{"compound": "WCl6 adsorbed on bare CoSi2(111), ending in a Si-Co-Si trilayer", "system": "coverage 0.91 per nm², intact", "method": "r2SCAN+rVV10", "remark": "at best metastable, as a reacted form is lower in r2SCAN+rVV10", "shortest bond from adsorbate Cl to surface Si [Å]": 2.20, "largest change in W-Cl bond length on adsorption [Å]": 0.264}